{"compound": "2H-SiC", "space_group": "P63mc", "experimental value": "SiC (4H, P63mc): thermal conductivity 345 W/(m K) (single crystal, along c, 300 K, semi-insulating); SiC (6H, P63mc): thermal conductivity 490 W/(m K) (single crystal, in the basal plane, 300 K, high purity); SiC (phase not stated): thermal conductivity 4.9 W/(cm K) (approximate)", "method": "GGA-PBEsol", "lowest optical phonon at the zone centre (negative if imaginary) [cm⁻¹]": 253.4, "mean lattice thermal conductivity at 300 K [W/(m K)]": 478.4, "lattice thermal conductivity across the c axis at 300 K [W/(m K)]": 499.2, "lattice thermal conductivity along the c axis at 300 K [W/(m K)]": 436.6, "mean lattice thermal conductivity at 300 K with a single isotope of each element [W/(m K)]": 542.3}
{"compound": "In2PAs", "space_group": "P-4m2", "method": "PET-OMAD-S (machine-learned potential)", "shear modulus (Hill average) [GPa]": 27.95, "Young's modulus (Hill average) [GPa]": 72.44, "elastic constant C11 [GPa]": 103.5, "elastic constant C12 [GPa]": 26.62, "elastic constant C13 [GPa]": 47.06, "elastic constant C33 [GPa]": 83.21}